Computed values

When Zr5TaC4Si2 (space group P-3m1) is calculated with LAK, the electronic density of states near the Fermi level (within about 0.4 eV) is 0.269 states/eV per atom.
We ran PBE0 on ordered Cd0.5Zn0.5S (space group P3m1) and found that its calculated smallest direct gap is 3.201 eV.
When ordered NiGe0.5Si0.5 (space group Pmm2) (+3% [100] uniaxial strain, lateral dimensions fixed) is calculated with DFT-PBEsol, the average nearest-neighbor distance ⟨dNN⟩ is 2.325 Å, the smallest first-neighbour distance of germanium is 2.371 Å and the longest Ge bond length in the first coordination shell is 2.804 Å.
When ordered W0.5Mo0.5Te2 (space group P-3m1) (-1% axial strain in the [0001] direction) is calculated with rev-vdW-DF2, the cell volume per atom is 25.2 Å^3/atom.
We ran PBE+D3 on Cu3PS4 (space group Pmc21) (remark: doubtful: it includes the strain energy of another functional's geometry) and found that its energy relative to the Pmn21 ordering is 131.9 meV per atom.
We ran DFT-PBEsol on Al2Pt4CoMn (space group R-3m) and found that its a-axis lattice constant is 4.287 Å, its lattice parameter c is 21.03 Å, its crystal density is 14.11 g/cc, its average nearest-neighbor distance ⟨dNN⟩ is 2.601 Å, its smallest first-neighbour distance of manganese is 2.631 Å and its longest Mn bond length in the first coordination shell is 2.633 Å.
We ran DFT (LDA) on Ge2CO2 (space group I-4m2) (biaxially strained by +1% in the (001) plane, cell otherwise fixed) and found that its strain energy per atom is 2.435 meV per atom and its ⟨σ∥⟩ (tension positive) is 3.599 GPa.
We ran DFT-PBE on Nb2Se5 (space group Cmmm) and found that its cell volume per atom is 29.9 Å^3/atom.
We ran PET-MAD-S 1.6 (machine-learned potential) on In3As2Sb (space group P2/m) and found that its ΔHf is -0.09 eV atom⁻¹.
When Co7Mo3W3 (space group R3m) is calculated with PET-OMat-S (machine-learned potential), the ΔHf is -0.03 eV atom⁻¹.
When CoTi3Si3Ge (space group Pm) is calculated with PET-OMat-S (machine-learned potential), the cell volume per atom is 14.5 Å^3/atom.
We ran r2SCAN+rVV10 on Pb2TiSnO6 (space group P4/mmm) and found that its calculated band gap is 2.19 eV.